* Ti(CH₃)Cl₃ + CH₃OH → Ti(CH₃O)(CH₃)Cl₂ + HCl protolysis transition state in the gas phase, reaction path with spin multiplicity 1: ωB97X-D3(BJ) absolute value of the imaginary frequency 644 cm-1, Hirshfeld fragment charge (first reactant) -0.07 e